compound, space group, theory, remark, energy relative to the P-1 structure [meV/atom]
NCl, Fm-3m, RPA@r2SCAN, doubtful: it includes the strain energy of another functional's geometry, 2713
Br6CsI, "C2/m, monoclinic", TM, -, 50.89